Formula  Space group  Functional  Result
In3Al2P3N2  R3m, #160  PET-OMat-S+D3(BJ) (machine-learned potential)  Voigt–Reuss–Hill shear modulus 27.96 GPa; aggregate Young's modulus Y (VRH) 75.61 GPa; C11 112.5 GPa; C12 65.99 GPa; C13 58.84 GPa; C33 188.4 GPa
CsSrBiBr6  P312, #149  DFT-PBEsol  Voigt–Reuss–Hill shear modulus 3.12 GPa; aggregate Young's modulus Y (VRH) 8.40 GPa; C11 18.44 GPa; C12 12.09 GPa; C13 7.14 GPa
LaAuS2  Pnnm  SevenNet-l3i5 (machine-learned potential)  Voigt–Reuss–Hill shear modulus 12.97 GPa; aggregate Young's modulus Y (VRH) 35.49 GPa; ν (Hill average) 0.368; aggregate compressional wave velocity VP 3.135 km s⁻¹; polycrystalline shear wave velocity 1.432 km s⁻¹; θD from the mean sound velocity 161.7 K
SnSi5  P3m1, #156  PET-MAD-S 1.6 (machine-learned potential)  Voigt–Reuss–Hill shear modulus 44.39 GPa; aggregate Young's modulus Y (VRH) 111.4 GPa; C11 138.8 GPa; C12 45.92 GPa; C13 38.19 GPa; C33 160.3 GPa
Ti2NiPd5  I4/mmm, #139  EAM (force field)  Voigt–Reuss–Hill shear modulus 37.76 GPa; aggregate Young's modulus Y (VRH) 103.9 GPa; highest Γ-point phonon frequency of the simulation cell 270.2 1/cm; energy of mixing ΔE_mix (reference states: TiNi3 and TiPd3, both in space group Pm-3m) 20.80 meV per atom; ν (Hill average) 0.376; aggregate compressional wave velocity VP 4.511 km s⁻¹
Bi2InTe4Cl  C2/m  PET-MAD-S 1.6 (machine-learned potential)  Voigt–Reuss–Hill shear modulus 11.29 GPa; aggregate Young's modulus Y (VRH) 29.23 GPa; highest Γ-point phonon frequency of the simulation cell 171.6 1/cm; ν (Hill average) 0.294; aggregate compressional wave velocity VP 2.406 km s⁻¹; polycrystalline shear wave velocity 1.300 km s⁻¹
InPS2Se2  P1, #1  DFT-PBEsol  Voigt–Reuss–Hill shear modulus 11.69 GPa; aggregate Young's modulus Y (VRH) 29.41 GPa; ν (Hill average) 0.258; aggregate compressional wave velocity VP 3.003 km s⁻¹; polycrystalline shear wave velocity 1.715 km s⁻¹
BaSrCuO2Se  I4/mmm, #139  SevenNet-0 (machine-learned potential)  Voigt–Reuss–Hill shear modulus 30.67 GPa; aggregate Young's modulus Y (VRH) 78.87 GPa; highest Γ-point phonon frequency of the simulation cell 437.4 1/cm; energy of mixing ΔE_mix (reference states: Ba2CuO2Se and Sr2CuO2Se, both in space group P4/mmm) 15.71 meV per atom; ν (Hill average) 0.286; aggregate compressional wave velocity VP 4.273 km s⁻¹